Calculated properties

DFT-r2SCAN predicts that the (100) surface of orthorhombic YMnO3 (space group Pnma) has an ionisation energy of 4.72 eV.
DFT-r2SCAN predicts that the (103) surface of CuAl2-type Ta2Ni (space group I4/mcm) (no spin) has a surface formation energy of 3.03 J m-2.
DFT-r2SCAN predicts that RaMnPF (space group P4/nmm) has an average volume per atom of 22.0 Å³/atom.
DFT-r2SCAN predicts that Sc$_{4}$Rh$_{7}$As$_{6}$ (space group Im$\bar{3}$m) has an Allen-Dynes logarithmic average frequency ω$_{ln}$ calculated with the r2SCAN functional of 16.0 meV, a r2SCAN London penetration depth λ$_{L}$ in the clean limit of 82 nm, a ξ$_{clean}$ (r²SCAN) of 498 nm and a twice the first moment of the Eliashberg function α²F(ω) in r2SCAN of 148 meV².
DFT-r2SCAN gives HfCo2Si2 (space group I4/mmm) a ratio of the second-largest to the largest principal plasma energy of 0.66, a fraction of incident solar radiation absorbed by a flat surface of 45 %, a luminous transmittance in daylight (10 nm film) of 30 %, a LSPR quality factor −ε′/ε″ (λ = 633 nm) of 0.00, a reflectance at 633 nm of 49 % and a variation of reflectance R with polarisation at 633 nm of 19 points.
DFT-r2SCAN gives Sr$_{2}$CuCoN$_{2}$ (space group P4$_{2}$/mnm) a ΔH$_{f}$ of -0.56 eV atom⁻¹.
DFT-r2SCAN predicts that In2TeO6 (space group P321) has a r2SCAN Boltzmann-transport lattice thermal conductivity κ$_{l}$ along the best-conducting direction at 300 K of 8.53 W m-1 K-1.
DFT-r2SCAN predicts that Sc$_{6}$CoRu$_{5}$ (space group Immm) has a K$_{0}$ of 137 GPa.